the first transition state in the aqueous cleavage of the Si-B bond of SiH2(OH)-BH3⁻ (a cluster model of boron-doped silicon) by HF, 3 further explicit waters, etchant at 1 mol/L, direct path with no adduct; at this point: H transfer by ωB97M-V/SMD//B3LYP-D4 → Si-B Wiberg bond order (bond to the leaving group) 0.96, net atomic charge of the silicon centre from intrinsic atomic orbitals 0.99 e, charge of the departing B atom in the intrinsic atomic orbital basis -0.59 e
intermediate in the aqueous cleavage of the Si-B bond of Si(OH)3-BH3⁻ (a cluster model of boron-doped silicon) by HF2⁻, 3 further explicit waters, etchant at 1 mol/L, direct path with no adduct; at this point: with the bond whole by ωB97M-V/SMD//B3LYP-D4 (remark: continuum solvation is poor at so high a charge) → Si-B Wiberg bond order (bond to the leaving group) 0.25, net atomic charge of the silicon centre from intrinsic atomic orbitals 1.87 e, charge of the departing B atom in the intrinsic atomic orbital basis -0.38 e
aqueous SiH2(OH)-BH3⁻, prior to attack on the bond marked by the dash by ωB97M-V/SMD//B3LYP-D4 (remark: continuum solvation is poor at so high a charge) → Si-B Wiberg bond order (bond to the leaving group) 1.02, net atomic charge of the silicon centre from intrinsic atomic orbitals 0.96 e, charge of the departing B atom in the intrinsic atomic orbital basis -0.78 e, HOMO eigenvalue -8.628 eV, lowest unoccupied MO energy (orbital may be spatially diffuse) 1.025 eV
the first transition state in the aqueous cleavage of the Si-B bond of SiH2(OH)-BH3⁻ (a cluster model of boron-doped silicon) by HF2⁻, 3 further explicit waters, etchant at 1 mol/L, direct path with no adduct; at this point: H transfer by ωB97M-V/SMD//B3LYP-D4 (remark: continuum solvation is poor at so high a charge) → Si-B Wiberg bond order (bond to the leaving group) 0.94, net atomic charge of the silicon centre from intrinsic atomic orbitals 1.01 e, charge of the departing B atom in the intrinsic atomic orbital basis -0.60 e